Computed values

formula	space group	case	method	remark	result
Si(111), with one H on each top Si atom	-	etch step (*Si)Si(OH)3 + H(g) → *Si• + SiH(OH)3(g) (H• breaking the last Si-Si back bond), 1.15 nm² cell	r²SCAN+rVV10	not checked against measurements	adsorption energy before reaction (negative if bound) -0.08 eV; reaction energy (from the separated reactants to the separated products) -0.96 eV; reaction energy (from the separated reactants to the adsorbed products, before desorption) -1.32 eV; desorption energy of the gaseous product 0.36 eV
a 3-atom Au cluster on Mo(110), with half a layer of O in threefold hollows (2×1)	-	unreacted with the surface	RPBE	the same calculation in r2SCAN+rVV10 missed its lab check	energy of the heaped or upright form less the flat-lying form 0.33 eV
the aqueous cleavage of the Ga-N bond of Ga(OH)F(H2O)-NHGa(OH)2(H2O) (a cluster model of GaN) by OH⁻	-	3 further explicit waters, etchant at 1 mol/L, hydrolysis	ωB97M-V/SMD//B3LYP-D4	this method missed its lab check; the change with temperature is unreliable; the metal has fewer neighbors than in many solids, so may react far more easily than its film; the metal may hold too few waters; ωB97M-V's barriers on metals are below measured ones; forms with a further bridge, which can be much lower, were left out	Gibbs energy barrier at 80 °C (largest rise from the reactants or any minimum reached first) 54.8 kJ/mol; log10 of the Eyring rate per bond in s⁻¹ (80 °C, 1 mol/L of etchant) 4.8
intermediate complex in the ligand exchange RuCl2(CO)3 + Al(CH3)3 → Ru(CH3)Cl(CO)3 + Al(CH3)2Cl in the gas phase	-	singlet, with both the old and the new bonds	PBE0-D3(BJ)//ωB97X-D3(BJ)	not checked against measurements	enthalpy at 298 K relative to the separated reactants -161.1 kJ/mol
hydroxylated bixbyite In2O3(111) (3.4 bridging OH per nm²) with adsorbed Si2Cl6	-	coverage 0.56 per nm², reacted: split into SiCl2 (on O), SiOCl3 (with O from the surface, unbound) and Cl (on In), 1 Si-Si and 2 Si-Cl bonds opened and 1 Si-Cl bond formed	rev-vdW-DF2//r²SCAN+rVV10	not checked against measurements; electrons probably enter the slab's conduction band, so it's sensitive to the cell and method; other products may be lower	reactive adsorption energy from the gas (negative if exothermic) -4.12 eV
AlN	-	Mo substituting for Al (MoAl), charge -1, 4 unpaired electrons	PBEsol (partly with r²SCAN force constants) + T-matrix	not checked against measurements; the defect's scattering is probably a little low; a charged defect's resonance can depend on the cell's size; leaves out scattering by the defect's spin or reorientation; rough, as an atom is too loosely held to be harmonic; rough, as its distortion may be an artifact of one k-point	lowest resonant phonon-scattering frequency (sharp or broad, from the scattering phase shifts) 1.4 THz
SiH2I2 on an otherwise clean Ni(111) surface	-	coverage 1.20 per nm², intact	r²SCAN+rVV10	at best metastable, as a reacted form is lower in r2SCAN+rVV10	deformation energy of the surface 0.07 eV; deformation energy of the adsorbate 0.15 eV; interaction energy of the deformed adsorbate and surface -1.42 eV; nonlocal dispersion term of the adsorption energy -0.66 eV; zero-point energy change on adsorption -0.04 eV; highest harmonic wavenumber of the adsorbate 2224 cm-1
monoclinic HfO2	-	Ti–Lu defect pair (TiHf–LuHf), charge 0, spin 1/2, about C1 symmetry, nucleus: O with 3 Hf at 2.04 to 2.15 Å, 2.74 Å from the atom with the most spin	DD-PBE0 on HSE06 geometries	-	isotropic ¹⁷O hyperfine coupling a -6.12 MHz; axial ¹⁷O hyperfine coupling b (A∥ = a + 2b) -6.73 MHz; quadrupole coupling eQVzz/h of ¹⁷O 0.80 MHz; net spin on the atom (in its Voronoi cell) 0.038 electrons
amorphous In-Ga-Zn-O (In:Ga:Zn = 1:2:1)	-	Ga atom (with a share of the trapped electrons; neighbours O at 1.85, 1.87 and 1.87 Å; nearest metal Zn at 2.48 Å; 1.28 Å from the defect) at an O vacancy (charge 0; the missing O was bonded to 2 Ga and 2 Zn; nearest metals Ga at 1.3 Å, Zn at 1.8 Å, Zn at 2.0 Å, Ga at 2.4 Å and Ga at 3.2 Å)	DFT (r2SCAN)	such values missed their lab check; a learned potential made the glass; includes a lasting rearrangement of the glass	quadrupole coupling C_Q of ⁷¹Ga 13.5 MHz; field-gradient asymmetry η 0.33
α-quartz SiO2	P3_221	vacancy–P defect pair (VSi–PSi), net spin 0 μB at charge -1 and 1 μB at charge -2	HISS	a lower electronic state was found; one charge is never the lowest (negative U); other motions may carry the capture; one vibration describes it poorly; from an extrapolated curve; such barriers missed their lab check, and real ones can be far lower	Marcus capture barrier (hole capture at charge -2) 0.11 eV
gaseous LiMe	-	name: methyllithium	binary-encounter-Bethe (BEB) theory on Hartree-Fock orbitals with an ωB97M-V threshold	this method missed its lab check	peak total electron-impact ionization cross section 6.31 Å²
antipolar orthorhombic Pbca ZrO2 with a zinc cation fraction of 3.12% and a compensating oxygen-vacancy concentration of 1.56% of O sites	-	clamped to the polar phase's (001) plane at -2% biaxial strain, in its own lowest orientation, one quasi-random Zr31ZnO63 cell	DFT (PBEsol)	not checked against measurements	shortest edge of the pseudocubic cell 4.948 Å; middle edge of the pseudocubic cell 5.146 Å; longest edge of the pseudocubic cell 5.250 Å
corundum (Al2O3)	-	Co substituting for Al (CoAl), net spin 2 μB at charge 0 and 3 μB at charge -1, in a metastable form at charge 0	hybrid DFT (HSE06)	a lower electronic state was found; from an extrapolated curve; such barriers missed their lab check, and real ones can be far lower	classical capture barrier from the configuration-coordinate curves (hole capture at charge -1) 0.35 eV
layered hexagonal (held flat) AlN with Mg on 16.7% of the cation sites and Zr on 16.7% of the cation sites	-	clamped to the wurtzite phase's (0001) plane at +3% biaxial strain, one quasi-random Al32Mg8Zr8N48 cell	r²SCAN+rVV10	not checked against measurements	energy relative to the wurtzite film 90.0 meV per formula unit
WF6⁻ formation by DEA to WF6·THF with loss of THF in the gas phase	-	thf: tetrahydrofuran	PBE0-D3(BJ)//ωB97X-D3(BJ)	not checked against measurements	thermochemical threshold energy at 0 K -2.80 eV
3R-MoS2	R3m	K on Mo's site	DD-RSH-CAM	-	distance from the K atom to its nearest neighbour, S (charge 0) 2.62 Å; displacement of the K atom from the lattice site (charge 0) 0.86 Å; distance from the K atom to its nearest neighbour, S (charge -1) 2.70 Å; displacement of the K atom from the lattice site (charge -1) 0.11 Å; distance from the K atom to its nearest neighbour, S (charge -2) 2.68 Å; displacement of the K atom from the lattice site (charge -2) 0.20 Å